Calculated properties

ordered ZnSe0.25S0.25Te0.5 (space group Aem2) by HSE06 -> formation energy -0.73 eV per atom
mu-Ta7Ni6 by PET-OMat-S (machine-learned potential) -> formation energy -0.27 eV per atom
MgVSe2 (space group C2/m) by r²SCAN -> formation energy -1.20 eV per atom
ordered In0.625Ga0.375As (space group C2/m) by SevenNet-0 (machine-learned potential) -> formation energy -0.08 eV per atom
PbB2O3F2 (space group P31m) by LDA (remark: doubtful: it includes the strain energy of another functional's geometry) -> formation energy -2.69 eV per atom
CsHg2GaTe4 (space group I222) by PET-OMat-S (machine-learned potential) -> formation energy -0.44 eV per atom
Cu2HgSiS2Se2 (space group Fmm2) by LDA -> formation energy -0.40 eV per atom
Ge4SSe2Te (space group P2/m) by HSE06 (remark: doubtful: it includes the strain energy of another functional's geometry) -> formation energy -0.07 eV per atom